Calculated properties

At the ωB97M-V without VV10//ωB97X-D3(BJ) level, gaseous Se(SiH3)2 (name: bis(silyl)selenium) (remark: not checked against measurements) shows a mean electronic polarisability at zero frequency of 12.6 Å³.

According to RPBE, a Ge-on-Ta substitution in θ-tantalum nitride (remark: not checked against measurements) has a relaxation volume of 1.5 Å³, a formation energy sensitivity to equibiaxial tensile strain in the (001) plane, ∂E_form/∂ε of 22 meV/% and a strain derivative of the defect formation energy under uniaxial tension along [100] of 8 meV/%.

At the DFT-r2SCAN level, wurtzite AlN with 25% B on the cation sublattice, the B atoms filling neighboring basal planes in turn (supercell of Al₃₆B₁₂N₄₈, σ_ij = 0 for all components) (remark: the same calculation in r2SCAN+rVV10 missed its lab check) shows a k_t² of 5.1 %.

At the DD-RSH-CAM level, Mo on Al's site in wurtzite AlN (space group P63mc) shows a highest stable charge q of 3 e and a lowest charge state that is stable of -2 e.

At the a collision-limit estimate on r²SCAN-D4//PBE0-D3(BJ) level, the gas-phase reaction Ta(O)Me3 → Ta(O)Me2 + Me (remark: not checked against measurements) shows a common logarithm of an upper bound on the high-pressure-limit rate constant in s⁻¹ at 200 °C of -17.2, a common logarithm of an upper bound on the high-pressure-limit rate constant in s⁻¹ at 300 °C of -11.0 and a common logarithm of an upper bound on the high-pressure-limit rate constant in s⁻¹ at 400 °C of -6.6.

At the DFT-r2SCAN level, a Ni-on-Si substitution in sinoite (disilicon dinitride oxide) (ground-state configuration in each charge state) (remark: the supercell may bias an open shell's anisotropy; not checked against measurements) shows a lowest principal value of the elastic dipole tensor for q = -2, E_F = E_VBM (positive = expansive) of 8.5 eV, a second-largest principal value of the elastic dipole tensor P_ij at q = -2 with the Fermi level at the valence band edge (positive sign for expansion) of 11.6 eV and a highest elastic dipole principal value for the defect with charge -2, Fermi level at the top of the valence band (expansion positive) of 18.9 eV.

At the RPBE + Boltzmann transport level, CrB-type HfAl (remark: the same calculation in r2SCAN missed its lab check) shows a phonon-limited electrical resistivity along a at 295 K of 16.9 μΩ cm, an electron-phonon resistivity at 295 K along [010] of 47.9 μΩ cm, a ρ_c(295 K), phonon-limited of 39.6 μΩ cm and an orientationally averaged phonon-limited resistivity at 295 K of 28.5 μΩ cm.

At the ωB97M(2)//PBE0-D3(BJ) level, the gas-phase reaction Zn(iBu)Cl → ZnHCl + Me2C=CH2 (remark: not checked against measurements) shows a reaction enthalpy at 298 K of 98.8 kJ/mol.